monoclinic Cu₂CdSiSe₂S₂ (1 0 1) surface in #5, terminated by Cu₂CdSiSe₂S₂ over Cu₂CdSiSe₂S₂, from the bulk band edges | r²SCAN | VBM depth below vacuum 5.4 eV
C12H24Br2FeN24O6 in P-1, (101) surface, ending in H over HBr (out of HNBr), C, CH, 2 N (out of HN2), 3 N (out of 4 N) and N, from the bulk band edges | HSE | VBM depth below vacuum 6.0 eV